First-principles data

MoCl5 adsorbed on a full inhibitor layer of hexanethiol (bound by HexSH → C6H13* + S* + ½ H2; 2.6 per nm²), less one molecule per cell, on pristine Mo(110) (slab cell with a surface area of 1.54 nm²) was studied in r2SCAN+rVV10, where its nearest-neighbor distance from the molecule's Cl to surface Mo equals 2.47 angstrom, its minimum distance between molybdenum atoms of the molecule and surface molybdenum atoms equals 2.53 angstrom, its z(Mo, precursor) − z(top heavy atom, undisturbed layer) equals -4.1 angstrom and its total Bader charge of the adsorbed molecule equals -1.95 e.

Within harmonic transition-state theory on optB88-vdW//rev-vdW-DF2, the reaction Rh(acac)(cod)* → Rh(cyclo[CH2CH2CHCHCH2CHCHCH])(acac)* + H* on Rh(111) precovered with 5.7 NH per nm² (1.57 nm² cell, acac: acetylacetonate, cod: 1,5-cyclooctadiene) (remark: the same calculation in rev-vdW-DF2 missed its lab check on clean surfaces' barriers; may be too fast, as any rise to the separated fragments isn't counted) is found to have a log10 of the forward rate constant in s⁻¹ at 200 °C of -7.4, a log10 of the forward rate constant in s⁻¹ at 300 °C of -4.2, a log10 of the forward rate constant in s⁻¹ at 400 °C of -2.0 and a base-10 logarithm of the reaction probability per incident gas molecule at 300 °C, if not blocked by the layer of -9.3.

a-In-Ga-Zn-O (In:Ga:Zn = 1:3:2) containing an O_i defect (at a site where it rests at charge 0 as a peroxide ion, with O bonded to Ga at 1.87 Å, Zn at 2.05 Å, and O bonded to Zn at 2.07 Å, In at 2.14 Å, Fermi level at the conduction band minimum, against ½O2) was studied in HISS (remark: a learned potential made the glass; not checked against measurements, and a related check on crystals missed; one site in one model), where its defect formation energy, q = 0 equals 0.99 eV and its defect formation energy, q = -2 equals -2.05 eV.

Rh/h-BN (one Rh atom, pristine unsupported monolayer) (adsorbed state, 72-atom supercell of the sheet) was studied in r2SCAN+rVV10, where its top filled electronic level, measured from the vacuum level on the side where the atom sits equals -4.16 eV and its E_LUMO − E_vac (atom side) equals -3.01 eV.

Within harmonic transition-state theory on rev-vdW-DF2, SiCl2I* -> SiCl2* + I* on PtSi(011) with Si termination, in the b < a < c setting (remark: this method missed its lab check on barriers) is found to have a log10 of the forward rate constant in s⁻¹ at 200 °C of 11.3, a log10 of the forward rate constant in s⁻¹ at 300 °C of 11.6, a log10 of the forward rate constant in s⁻¹ at 400 °C of 11.7 and a log10(k_rev/s⁻¹) at 300 °C, per site at unit coverages of 7.6.

A Ga atom (bonded to 5 O; 3.92 Å from the defect) at interstitial H (charge -1; as H on metal; nearest metals Zn at 1.7 Å, Zn at 1.8 Å, In at 3.1 Å, In at 3.4 Å and Zn at 3.7 Å) in InGaZnO4 (amorphous, low density, 5.24 g/cm³) was studied in r2SCAN (remark: such values missed their lab check; a learned potential made the glass; the structure isn't a minimum in HSE06; usually not the lowest form at this charge; includes a lasting rearrangement of the glass), where its ⁷¹Ga NMR quadrupolar coupling parameter C_Q equals -14.6 MHz and its electric-field-gradient (EFG) asymmetry η equals 0.73.

Within ωB97X-D3(BJ), the gas-phase ligand exchange Ru(EtCp)2 + AlCl3 → Ru(EtCp)Cl + Al(EtCp)Cl2 is found to have a length of the reacting Ru–C bond in the first reactant of 2.16 angstrom, a Mayer bond index for the Ru-C bond that reacts in the first reactant of 2.42, a Ru partial charge in the first reactant (Hirshfeld scheme) of 0.30 e, a second reactant's reacting Al–Cl bond length of 2.07 angstrom, a Mayer bond order (MBO) of the reactive Al–Cl bond in the second reactant of 1.27 and a Hirshfeld partial charge on the Al atom of the second reactant of 0.54 e.

Y2Ir3Ge5 in Ibam (r2SCAN-optimized geometry with lattice parameters c < a < b) was studied in PBEsol, where its v_F (Fermi-surface average) equals 3.71 ×10⁵ m/s.